isolated Ti adatom on Ni(111) at an A step (square microfacet) by RPBE -> distance to the nearest Ni atom (at the step's foot) 2.32 Å, Bader charge (at the step's foot) 1.15 e, magnitude of its Hirshfeld spin moment (at the step's foot) 0.47 μB